First-principles data

Compound & Space group & System & Method & Result \\
\hline
tetragonal Ti$_3$Mo$_2$Zn & P4/mmm, tetragonal & (101) surface, 9.0 Å slab & r²SCAN & work function φ 3.3 eV \\
SnPtO4 & P2/m & neutral Sn-on-Pt antisite, 24-atom cell & HSE & theoretical largest energy gap near the Fermi level 2.314 eV; theoretical energy of the lowest unoccupied state relative to the highest occupied state 2.314 eV \\